ordered PtSe0.5S0.5 (P-4m2, no. 115), (110)-oriented surface; RPBE (remark: on (110), C next to Pt, O to S); E_ads(dissociated CO2, adjacent fragments, RPBE) 1.79 eV
AgIn3Sb2Te2 (P-4m2, no. 115), (100)-oriented surface; RPBE (remark: on the In2SbTe side of (100), C nearest to In, O to In and Sb); E_ads(dissociated CO2, adjacent fragments, RPBE) 1.71 eV
CaNiN (P42/mmc), (001) surface; RPBE (remark: on (001), C next to Ca, N and Ni, O to Ca and Ni); E_ads(dissociated CO2, adjacent fragments, RPBE) 0.19 eV
CuHgTe2 (I-42d), (103) surface; RPBE (remark: on (103), C next to Cu, O to Cu and Te); E_ads(dissociated CO2, adjacent fragments, RPBE) 1.96 eV